Al₂Ni (P6₄22)
functional: a learned potential, which relaxed it where DFT didn't
average atomic volume at the MLIP-relaxed geometry: 13.39 Å^3/atom
energy of formation from structural optimisation using only a machine-learning force field: -0.334 eV/atom
ΔE_hull from MLFF-only structural relaxation: 196 meV atom⁻¹

1T-TiSe₂
functional: r²SCAN+rVV10
E_form: -1.30 eV/atom